Y₂ScN₃ [P3̄m1] by HSE => computed least direct gap 1.63 eV, computed band gap with spin-orbit coupling 0.97 eV, density 5.45 g/cm³, energy above competing phases 52 meV/atom
Ag₂HgGeTeSe₃ [Cm] by HSE => computed least direct gap 0.39 eV
Ca3PbS4 [Pmmm] by HSE => computed least direct gap 2.81 eV, computed band gap with spin-orbit coupling 2.05 eV
Ta3O6N [Cm] by HSE => computed least direct gap 3.75 eV, density 7.92 g/cm³, energy above competing phases -5 meV/atom